[LAK on r2SCAN geometries] amorphous In-Ga-Zn-O (In:Ga:Zn = 1:3:6), In atom (neighbours O at 2.06, 2.10, 2.11, 2.27 and 2.27 Å; nearest metal Zn at 3.03 Å; 2.48 Å from the defect) at an O vacancy (charge +1; the missing O was bonded to 3 In and 1 Zn; nearest metals In at 2.3 Å, Zn at 2.5 Å, In at 2.5 Å, In at 2.6 Å and In at 3.0 Å) (remark: not checked against measurements; a learned potential made the glass; it may ionize in a larger cell; the isotropic part lacks core polarization; this form is never the stable one in HSE06): A_iso(¹¹⁵In) = 109 MHz, ¹¹⁵In A-tensor principal value (smallest by absolute value) = 107 MHz, ¹¹⁵In HFCC (intermediate-magnitude principal component) = 107 MHz, largest-magnitude principal value of the ¹¹⁵In hyperfine tensor = 111 MHz
[r2SCAN] NiAl (Pm-3m), freestanding 0.79-nm-diameter nanowire oriented along the [100] direction, Al6Ni6 per period, 12 atoms in total (remark: magnetic here, unlike the bulk, perhaps spuriously; functionals differ widely on its moments; its moments gain little, and may vanish with more k-points): maximum atomic magnetic moment = 0.33 Bohr magnetons, algebraically smallest magnetic moment on any atom (largest moment defined as positive) = -0.02 Bohr magnetons, sum of local magnetic moments per 12-atom cell = 0.79 Bohr magnetons
[PBEsol ΔSCF on HSE06 geometries] amorphous HfO2 on amorphous SiO2 (model 2), Hf atom (bonded to 5 O at 1.95 to 2.10 Å; 6.1 Å into the amorphous HfO2 from the interface) in a stack (remark: atoms' shifts narrowly missed their lab check; one small model of the interface; the frozen core made Hf's shifts 21% too large in test molecules): Hf 4f CLS vs. mean BE inside a-HfO2 = -0.41 eV, Hf 4f binding-energy shift in the initial-state approximation, referenced to the mean line inside the amorphous HfO2 layer = -0.48 eV, final-state screening component of the Hf 4f XPS shift from the mean line in the bulk-like region of the amorphous HfO2 = 0.07 eV
[harmonic transition-state theory on rev-vdW-DF2] SiCl2OC(CH3)(CHC(CH3)(O))* → SiClOC(CH3)(CHC(CH3)(O))* + Cl* on Si-terminated CoSi2(111) (remark: this method missed its lab check on barriers): log10(kf/s⁻¹) at 200 °C = 10.7, log10(kf/s⁻¹) at 300 °C = 11.1, log10(kf/s⁻¹) at 400 °C = 11.3, log10 of the backward rate constant in site⁻¹ s⁻¹ at 300 °C and unit coverages = 11.9
[HSE06 on r2SCAN geometries] amorphous oxide of Ga and Zn in the atomic ratio 1:5, Zn atom (bonded to 4 O; 3.95 Å from the defect) at an O vacancy (charge 0; the missing O was bonded to 4 Zn; nearest metals Zn at 1.5 Å, Zn at 1.7 Å, Zn at 2.0 Å, Zn at 2.1 Å and Zn at 2.8 Å) (remark: such values missed their lab check; a learned potential made the glass): C_Q(⁶⁷Zn) = -15.5 MHz
[RPBE//rev-vdW-DF2] the reaction CH3OH* + O* → CH3O* + OH* on Mo(110) (remark: a lower minimum lies just before the saddle): transition-state energy relative to the separately adsorbed reactants = 0.40 eV
[ωB97M-V/SMD//B3LYP-D4] transition state in the aqueous cleavage of the In-N bond of In(OH)2(H2O)-NHIn(OH)2(H2O) (a cluster model of InN) by water, 3 further explicit waters, in pure water, hydrolysis; at this point: In-N breaks: Wiberg bond index of the In–N bond to the leaving group = 0.08, IAO charge on the central In atom = 1.58 e, net atomic charge of the leaving N from IAO population analysis = -1.02 e
[r2SCAN+rVV10] amorphous Si28B6P4O75 (BPSG, 3 B : 2 P : 14 Si), reaction Si-O + NH3 → Si-NH2 + H-O of one molecule with one Si-O bond, post-reaction structure for a 1.61 Å scissile bond chosen as representative, where the attacked silicon had 4 O ligands and the leaving oxygen bound 2 Si at 150° to the bond (remark: the glass is a bond-switching model): partial charge of the attacked silicon from Bader analysis = 3.24 e, net Bader charge on the departing O = -1.49 e, net Bader charge on the reacting molecule's N = -1.68 e, Bader charge on the transferred H atom = 0.68 e
[r2SCAN-D4//ωB97X-D3(BJ)] gaseous CF3SF5, name: trifluoromethylsulfur pentafluoride (remark: not checked against measurements): adiabatic IP (cation fragments into a weakly bound complex) = 10.20 eV, anion vertical electron detachment energy (VEDE) = 3.76 eV
[r2SCAN with a full core hole] amorphous In-Ga-Zn-O (In:Ga:Zn = 4:1:1), random O atom, no defects (remark: such values missed their lab check; a learned potential made the glass): photon energy at which the O K-edge absorption cross-section rises to 0.25 Mb (mean of 32 sites, 1 eV broadening, calibrated on the experimental ZnO peak) = 531.84 eV, O K-edge XANES onset energy (minimum across 32 sites, 0.25 Mb cross-section criterion, 1 eV broadening, energy scale aligned with the measured ZnO peak) = 531.05 eV, maximum O K-edge absorption onset over 32 sites (cross-section threshold 0.25 Mb, 1 eV broadening, calibrated to the measured ZnO peak) = 532.75 eV, 1σ width of the distribution of O K-edge absorption onset energies over 32 sites = 0.44 eV, O K-edge XANES onset at 0.25 Mb (mean of the 7 sites with 2 In and 1 Ga nearest neighbours, broadened by 1 eV, energy scale aligned to the measured ZnO peak) = 531.92 eV, O K-edge XAS onset energy averaged over the 3 sites coordinated by 2 In, 1 Ga and 1 Zn (at a cross section of 0.25 Mb, broadened by 1 eV, aligned to the experimental ZnO peak) = 531.92 eV
[r2SCAN] amorphous InGaZnO4 quenched at 3 K/ps, O atom (bonded to 2 In and 1 Zn; to 2 In, 1 Ga and 1 Zn without the defect; 1.60 Å from the defect) at an O vacancy holding two H (charge +2; as one H on metal and a hydroxyl; the missing O was bonded to 1 In, 1 Ga and 2 Zn; nearest metals Ga at 1.9 Å, Zn at 2.1 Å, Zn at 2.5 Å, In at 2.6 Å and Ga at 3.5 Å) (remark: such values missed their lab check; a learned potential made the glass; includes a lasting rearrangement of the glass): ¹⁷O C_Q = 4.24 MHz, asymmetry ηQ of the quadrupole coupling tensor = 0.53
[scalar-relativistic CCSD(T)] free pair of neutral technetium and ruthenium atoms, lowest electronic state found, head-on collision, vs. center-of-mass energy (remark: not checked against measurements; less sure, as one determinant describes the pair poorly): distance of closest approach at 1 eV = 1.650 Å
[CCSD(T)//ωB97X-D3(BJ)] gaseous HfCpMe, name: (cyclopentadienyl)(methyl)hafnium (remark: not checked against measurements): IP_vert = 6.41 eV, adiabatic IP = 6.10 eV, EA_vert = 0.53 eV, EA_adiab = 0.57 eV, anion vertical electron detachment energy (VEDE) = 0.56 eV
[LAK on r2SCAN geometries] amorphous oxide of Ga and Zn in the atomic ratio 2:1, O atom (bonded to 3 Ga; 3.27 Å from the defect) at interstitial H (charge +1; as a hydroxyl; nearest metals Ga at 2.4 Å, Ga at 2.5 Å, Zn at 2.8 Å, Zn at 2.9 Å and Zn at 3.3 Å) (remark: such values missed their lab check; a learned potential made the glass; includes a lasting rearrangement of the glass): ¹⁷O C_Q = 4.65 MHz
[scalar-relativistic r2SCAN] an isolated pair of neutral K and Xe atoms, lowest electronic state found, spin-unrestricted: S² expectation value at an internuclear distance of 3.25 Å = 0.75, S² expectation value at an internuclear distance of 3.5 Å = 0.75, S² expectation value at an internuclear distance of 3.75 Å = 0.75
[ωB97M-V//ωB97X-D3(BJ)] gaseous SnCl3(OCH2CF3), name: trichloro(2,2,2-trifluoroethoxo)tin: Cl 3p component of the MO hosting the attached electron after geometry relaxation of the anion = 44 %, Sn 5s component of the MO hosting the attached electron after geometry relaxation of the anion = 34 %, Sn 5p component of the MO hosting the attached electron after geometry relaxation of the anion = 15 %, rms radius of the anion orbital holding the extra electron after geometry relaxation = 2.3 Å
[HSE06-D3(BJ)//r2SCAN+rVV10] amorphous SiO2 surface with a coverage of 4.1 OH/nm², etch step (*O)3Si(OH) + H2O(g) + H2O(g) → (*O)2Si(OH)2 + *OH + H2O(g) (H2O breaking the Si-O back bond, with a second H2O as the proton's relay), Si site, reactant r(Si-O) = 1.60, 1.63, 1.64, 1.64 Å, rupture of the 1.64 Å bond, A_cell = 1.45 nm² (remark: r2SCAN+rVV10 missed its lab check on barriers; a higher saddle may lie on the way; one patch of a glass that a learned potential made; one site of one small amorphous model; the surface is metastable, as it has a lower form): Ea (from the adsorbed state) = 1.56 eV, TS energy relative to isolated reactants = 0.21 eV, reverse barrier from the adsorbed products = 1.07 eV
[LAK ΔSCF on r2SCAN geometries] amorphous oxide of In and Ga in the atomic ratio 1:5, Ga atom (with a share of the trapped electrons; neighbours O at 1.88, 1.91 and 2.11 Å; nearest metal Ga at 2.44 Å; 1.47 Å from the defect) at an O vacancy (charge 0; the missing O was bonded to 3 Ga; nearest metals Ga at 1.5 Å, Ga at 1.8 Å, Ga at 2.1 Å, Ga at 3.2 Å and Ga at 3.5 Å) (remark: not checked against measurements; a learned potential made the glass): Ga 2p BE shift vs. mean Ga BE of the defect-free film = -0.39 eV
[r2SCAN+rVV10] hydrogen-terminated silicon (111) with one hydrogen atom on each outermost silicon atom, surface Si atom (bonded to 3 Si, and to F of the adsorbate; 0.1 Å below the adsorbate-free surface's top heavy atom) beside reacted XeF2 (split into Xe (with no bond to the surface), F (on Si) and HF (with H from the slab, with no bond to the surface)), at a coverage of 0.87/nm² (remark: other products may be lower): Si-Si bond length (min) = 2.34 Å, max. Si-Si bond distance = 2.35 Å, Si–F bond length to the adsorbate = 1.65 Å
[RPBE//rev-vdW-DF2] Mo5Si3(1 0 1) slab (I4/mcm), outer planes as cut: Si/Mo/Mo/Si at depths of 0.0/0.4/1.1/1.5 Å, axes: 9.7 × 9.7 × 4.9 Å (remark: not checked against measurements): electron work function = 4.22 eV
[LAK on r2SCAN geometries] F-43m SiGe containing 8.7×10²⁰ cm⁻³ of Ga_Ge defects (3.7% of Ge sites), ordered alloy, periodically repeated neutral dopants, lattice constants fixed at the undoped r2SCAN values, no SOC (remark: not checked against measurements): depth of the Fermi level below the VBM = 0.318 eV, E_CBM − EF = 1.361 eV
[HSE06 (partly with r2SCAN force constants) + T-matrix and Boltzmann transport] rutile GeO2 (P42/mnm), F on O's site, charge +1, no free-carrier scattering, 1e20 defects/cm³, averaged over directions (remark: the same calculation in r2SCAN missed its lab check on dopants that give free carriers; the defect's scattering is probably a little low): lattice thermal conductivity κL at room temperature including only the force-constant perturbation of the defect = 48.3 W m⁻¹ K⁻¹
[ωB97M-V//ωB97X-D3(BJ)] gaseous SiH3Cl, name: chlorosilane: Cl 3p character of the vertically ionized orbital = 68 %, H 1s character of the vertically ionized orbital = 26 %, Si 3p character of the vertically ionized orbital = 5 %, rms radius of the orbital vacated by ionization without geometry relaxation = 1.7 Å
[optB88-vdW//r2SCAN+rVV10] hydroxylated monoclinic ZrO2(-111) facet bearing 4.5 bridging OH groups per square nanometer, reaction [C4H9S]* + MoO2Cl2 → Cl* + [C4H9S]MoO2Cl at a full inhibitor layer of butanethiol (bound by BuSH + OH* → C4H9S* + H2O; 3.0 per nm²), less one molecule per cell,, surface cell area 1.33 nm² (remark: not checked against measurements): overall reaction energy, separated reactants to separated products = 0.23 eV
[CCSD(T)//ωB97X-D3(BJ)] formation of W(SiClF2)Cl4 from WCl5 and SiF2 via gas-phase insertion (remark: the same calculation in ωB97M-V missed its lab check on transition metals' reaction enthalpies; strong spin-orbit coupling is left out): ΔH of reaction at 298 K = -148.0 kJ mol⁻¹
[ωB97X-D3(BJ)] transition state of the gas-phase ligand exchange Cu(P(CH3)3)(acac) + AlH3 → CuH(P(CH3)3) + AlH2(acac), singlet path, step 2 of 2; acac: acetylacetonate: separation of the aluminum and oxygen atoms between which the reaction forms a bond = 1.81 Å, Mayer bond order of the new Al–O bond made by the reaction = 0.96
[HSE06 on r2SCAN geometries] amorphous In-Ga-Zn oxide (In:Ga:Zn = 1:1:2), Zn atom (bonded to 5 O at 2.05 to 2.31 Å), defect-free, quenched sample 5 (remark: such values missed their lab check; a learned potential made the glass): C_Q(⁶⁷Zn) = -14.6 MHz
[HSE06 on r2SCAN geometries] In2O3 in the amorphous state, In atom (bonded to 6 O; 2.60 Å from the defect) at interstitial H (charge +1; as a hydroxyl; nearest metals In at 2.5 Å, In at 2.5 Å, In at 2.6 Å, In at 2.7 Å and In at 2.8 Å) (remark: such values missed their lab check, which had only other elements; a learned potential made the glass): C_Q(¹¹⁵In) = -189 MHz
[LC-ωPBE-D3(BJ)/SMD//B3LYP-D4 with no outer waters] the aqueous conversion of [Fe(C3H5NO2S)(H2O)3]⁺ (octahedral, sextet, ligand bound by 1 amine N, 1 carboxyl O and 1 thiol S) to [Fe(C3H5NO2S)(H2O)4]⁺ (octahedral, sextet, ligand bound by 1 carboxyl O and 1 thiol S), balanced by liquid water; ligand, in any protonation state: L-cysteinate (remark: not checked against measurements; a ligand is largely a radical, so the oxidation state is only formal): standard free energy change ΔG° at 25 °C = 30.2 kJ mol⁻¹
[harmonic transition-state theory on r2SCAN+rVV10//rev-vdW-DF2] reaction Al(N(CH3)3)* → Al* + N(CH3)3* on Al-terminated γ-TiAl(110) (remark: the same calculation in rev-vdW-DF2 missed its lab check on barriers; the energy of spin polarization is rev-vdW-DF2's; the slab's lower magnetic state isn't used): log10(kf/s⁻¹) at 200 °C = 2.4, log10(kf/s⁻¹) at 300 °C = 4.3, log10(kf/s⁻¹) at 400 °C = 5.7, log10 of the backward rate constant in site⁻¹ s⁻¹ at 300 °C and unit coverages = 7.4
[a collision-limit estimate on CCSD(T)//PBE0-D3(BJ)] gas-phase reaction MoI3 → MoI2 + I (remark: not checked against measurements): upper-bound log10 k(p→∞) at 200 °C, with k in s⁻¹ = -10.9, upper-bound log10 k(p→∞) at 300 °C, with k in s⁻¹ = -6.0, upper-bound log10 k(p→∞) at 400 °C, with k in s⁻¹ = -2.6
[optB88-vdW//rev-vdW-DF2] reaction RuCl4* + Si* → RuCl3* + SiCl* on Ru/Si-terminated CsCl-type RuSi(110) (remark: this method puts whole depositions too far uphill): reaction energy at infinite separation of the adsorbed species = -0.70 eV